DFT (r2SCAN) gives the Ga8O18B4(10-1) surface (Cm, No. 8) an E_surf of 1.01 J/m2. DFT (r2SCAN) gives the olivine-type Ca2SiS4(201) surface an E_surf of 0.58 J/m2. DFT (r2SCAN) predicts that the (001) surface of SrLuCuSe3 (Cmcm) has an E_surf of 0.60 J/m2. DFT (r2SCAN) predicts that the AlMn6Si(010) surface (C2/m, No. 12) has an E_surf of 1.86 J/m2. DFT (r2SCAN) gives the Cd3MgS4(210) surface (P-43m, No. 215) an E_surf of 0.64 J/m2. DFT (r2SCAN) gives the (010) surface of ScNiCu (Cmcm) (no spin) an E_surf of 1.78 J/m2. r2SCAN+rVV10 predicts that the P(001) surface (C2/m, No. 12) has an E_surf of 0.14 J/m2. DFT (PBEsol) gives the Zr3N2(11-20) surface (R-3c, No. 167) an E_surf of 2.50 J/m2. r2SCAN+rVV10 predicts that the SnTe5(11-23) surface (P-3m1, No. 164) has an E_surf of 0.32 J/m2. DFT (r2SCAN) predicts that the Sc2PbO2(001) surface (I4/mmm, No. 139) has an E_surf of 1.29 J/m2. DFT (r2SCAN) predicts that the (01-12) surface of Y3Ti5N8 (R-3m) has an E_surf of 1.11 J/m2. DFT (r2SCAN) predicts that the Ga8NiSc2(112) surface (P4/mmm, No. 123) (NSP calculation) has an E_surf of 1.07 J/m2.